DFT results

Ni(EtCp)2 adsorbed on Si-terminated NiSi2(111)
functional: r2SCAN+rVV10//rev-vdW-DF2
remark: the same calculation in rev-vdW-DF2 missed its lab check on binding energies
harmonic-oscillator adsorption free energy at 10 Pa, 200 °C: 0.16 eV
harmonic-oscillator adsorption free energy at 10 Pa, 300 °C: 0.49 eV
harmonic-oscillator adsorption free energy at 10 Pa, 400 °C: 0.81 eV

MoF3/Mo(321) adsorption system
functional: rev-vdW-DF2
remark: this method missed its lab check on binding energies; some starts fell apart, so it may be short-lived
harmonic-oscillator adsorption free energy at 10 Pa, 200 °C: -3.77 eV
harmonic-oscillator adsorption free energy at 10 Pa, 300 °C: -3.48 eV
harmonic-oscillator adsorption free energy at 10 Pa, 400 °C: -3.20 eV

HCl on (110)-oriented tetragonal MoSi2 with a mixed Mo/Si terminating layer
functional: rev-vdW-DF2
remark: this method missed its lab check on binding energies; some starts fell apart, so it may be short-lived
harmonic-oscillator adsorption free energy at 10 Pa, 200 °C: 0.51 eV
harmonic-oscillator adsorption free energy at 10 Pa, 300 °C: 0.71 eV
harmonic-oscillator adsorption free energy at 10 Pa, 400 °C: 0.91 eV

adsorbed C2H2 on Al-terminated θ-CuAl2(001)
functional: rev-vdW-DF2
remark: this method missed its lab check on binding energies
harmonic-oscillator adsorption free energy at 10 Pa, 200 °C: -1.00 eV
harmonic-oscillator adsorption free energy at 10 Pa, 300 °C: -0.74 eV
harmonic-oscillator adsorption free energy at 10 Pa, 400 °C: -0.49 eV

cyclo[C(CH2)CHCHCHCH]/δ-Ni2Si(100), Ni-terminated (axes b < a < c)
functional: RPBE//rev-vdW-DF2
remark: the same calculation in rev-vdW-DF2 missed its lab check on binding energies
harmonic-oscillator adsorption free energy at 10 Pa, 200 °C: 0.03 eV
harmonic-oscillator adsorption free energy at 10 Pa, 300 °C: 0.31 eV
harmonic-oscillator adsorption free energy at 10 Pa, 400 °C: 0.59 eV

Ti(CH3CH(CH3)O)4 adsorbed on Si-terminated C54-TiSi2(111)
functional: rev-vdW-DF2
remark: this method missed its lab check on binding energies
harmonic-oscillator adsorption free energy at 10 Pa, 200 °C: -0.10 eV
harmonic-oscillator adsorption free energy at 10 Pa, 300 °C: 0.25 eV
harmonic-oscillator adsorption free energy at 10 Pa, 400 °C: 0.60 eV

N2/Ir(111) adsorption system
functional: r2SCAN+rVV10//rev-vdW-DF2
remark: the same calculation in rev-vdW-DF2 missed its lab check on binding energies
harmonic-oscillator adsorption free energy at 10 Pa, 200 °C: 0.36 eV
harmonic-oscillator adsorption free energy at 10 Pa, 300 °C: 0.58 eV
harmonic-oscillator adsorption free energy at 10 Pa, 400 °C: 0.80 eV

CH4 adsorbed on Ni(111)
functional: optB88-vdW//rev-vdW-DF2
remark: the same calculation in rev-vdW-DF2 missed its lab check on binding energies
harmonic-oscillator adsorption free energy at 10 Pa, 200 °C: 0.63 eV
harmonic-oscillator adsorption free energy at 10 Pa, 300 °C: 0.78 eV
harmonic-oscillator adsorption free energy at 10 Pa, 400 °C: 0.93 eV